Computed values

monoclinic ZrO2 [P21/c], Te on O's site, charge -1, spin 1/2, on the O site with 3 Zr at a mean 2.09 Å, about C1 symmetry, nucleus: Zr with 7 O at 2.06 to 2.26 Å, 3.22 Å from the atom with the most spin
functional: DD-PBE0 on HSE06 geometries
remark: hardly checked against measurements for such a metal; the orbital term is left out, and may be large; the isotropic part lacks core polarization
axial ⁹¹Zr hyperfine coupling b (A∥ = a + 2b): -1.03 MHz